rev-vdW-DF2 run on free-standing monolayer h-BN hosting Cd at one B site beside one missing N atom (remark: depends on the cell's size; not checked against measurements) finished: binding energy (positive if they attract) (between neutral defects) = 6.78 eV